DFT results

Within PBEsol, CIn2NTi4 in #164 is found to have a product λ⟨ω²⟩ of EPC constant and mean square phonon frequency of 335 meV² and an ω_ln of 28.1 meV.